{"formula": "indium nitride", "sg": "P63mc", "case": "I1-type BSF on (0001), p-type, carrier concentration 2×10²⁰ cm⁻³", "xc": "LDA on r2SCAN geometries", "remark": "not checked against measurements", "planar fault energy [mJ/m²]": 33.9}
{"formula": "zinc sulfide", "sg": "F-43m", "case": "(111) coherent twin boundary, rotation twin, electron density of 10×10²⁰ /cm³ in the conduction band", "xc": "LDA on r2SCAN geometries", "remark": "not checked against measurements", "planar fault energy [mJ/m²]": 12.1}
{"formula": "(111) intrinsic stacking fault in a zinc-blende Zn0.833Mg0.167Se random alloy", "case": "segregation-free", "xc": "PBEsol on r2SCAN geometries", "remark": "the same calculation in r2SCAN missed its lab check", "fault energy per unit area [mJ/m²]": 10.2}
{"formula": "TiN", "sg": "Fm-3m", "case": "coherent twin boundary through the anions on (111)", "xc": "LDA on r2SCAN geometries", "remark": "not checked against measurements", "planar fault energy [mJ/m²]": 734}
{"formula": "AlAs", "sg": "F-43m", "case": "antiphase boundary on (112), after sliding sideways from the ideal structure, mean of two inequivalent boundaries", "xc": "LDA on r2SCAN geometries", "remark": "not checked against measurements; the two boundaries charge each other, so it depends on their spacing", "planar fault energy [mJ/m²]": 1119}
{"formula": "I2 stacking fault on (0001) in a random wurtzite Al0.833B0.167N alloy", "case": "segregation-free", "xc": "DFT-r2SCAN", "remark": "this method missed its lab check", "fault energy per unit area [mJ/m²]": 192}
{"formula": "the intrinsic stacking fault on (111) in a random zinc-blende GaAs0.75Sb0.25 alloy", "case": "without segregation", "xc": "PBEsol on r2SCAN geometries", "remark": "the same calculation in r2SCAN missed its lab check", "fault energy per unit area [mJ/m²]": 45.0}
{"formula": "zinc oxide", "sg": "P63mc", "case": "(0001) intrinsic stacking fault with ...ABABCACA... stacking, p-type, carrier concentration 10×10²⁰ cm⁻³", "xc": "PBEsol on r2SCAN geometries", "remark": "not checked against measurements", "planar fault energy [mJ/m²]": 52.6}
{"formula": "Cu3Au", "sg": "Pm-3m", "case": "SISF on (111), displacement vector 1/3[-1-12], under 2% biaxial tension in the fault plane", "xc": "RPBE on r2SCAN geometries", "remark": "the same calculation in r2SCAN missed its lab check", "planar fault energy [mJ/m²]": 61.8}
{"formula": "(111) intrinsic stacking fault in a zinc-blende InP0.5As0.5 random alloy", "case": "segregation-free", "xc": "DFT-r2SCAN", "remark": "this method missed its lab check", "fault energy per unit area [mJ/m²]": 23.4}
{"formula": "CoAl", "sg": "Pm-3m", "case": "antiphase boundary on (110), with a shift of 1/2[1-11], after sliding sideways from the ideal structure, under 3% compressive strain along the plane's normal, counting the work against that constant stress", "xc": "DFT-r2SCAN", "remark": "this method missed its lab check", "planar fault energy [mJ/m²]": 1455}
{"formula": "deformation stacking fault I2 on the (0001) basal plane of a random hexagonal close-packed Ru0.667W0.333 alloy", "case": "segregation-free", "xc": "DFT-r2SCAN", "remark": "this method missed its lab check", "fault energy per unit area [mJ/m²]": 287}